Simulation summary

At the PBEsol+U level, MgCd2Nd (space group Fm-3m) shows a ΔH_mix relative to Mg3Nd (Fm-3m) and Cd3Nd (Fm-3m) of -70.00 meV/atom.

According to DFT-HSE06, Mg2CdNd (space group Fm-3m) has a ΔH_mix relative to Mg3Nd (Fm-3m) and Cd3Nd (Fm-3m) of -5.273 meV/atom, a Poisson's ratio (Voigt–Reuss–Hill average) of 0.375, a polycrystalline P-wave velocity of 4.925 km s⁻¹, a polycrystalline transverse sound velocity of 2.204 km s⁻¹ and a θD from elastic constants of 251.4 K.